aluminium nitride (AlN) (F$\bar{4}$3m) / evGW@r²SCAN / computed band gap 5.58 eV [measured: band gap 5.34 eV (zinc blende, indirect)]